Computed values

- bare RuAl(110), surface Ru atom (bonded to 6 Al and 4 Ru, and to C and Si of the adsorbate; 0.2 Å above the adsorbate-free surface's top heavy atom) beside reacted SiHMe3 (split into C2H6Si (on Ru), H (on Ru) and CH3 (on Ru)), coverage 1.00 per nm²: PBEsol ΔSCF on r²SCAN+rVV10 geometries (remark: its lab check passed, but had no case like this; other products may be lower) Ru 3d5/2 relative binding energy (substrate line set to zero) 0.37 eV